Computed values

uncovered (-111) face of HfO₂ in the monoclinic phase, one impact of a neutral 5 eV Cl atom, normal incidence, impact line 0.80 Å from an O atom 1.2 Å below the top and 1.59 Å from a Hf atom 1.2 Å below the top, slab at 0 K
functional: r2SCAN molecular dynamics
remark: the total energy wasn't well conserved; one trajectory, not a mean
maximum recoil energy of any O target atom: 1.23 eV
maximum recoil energy of any Hf target atom: 0.60 eV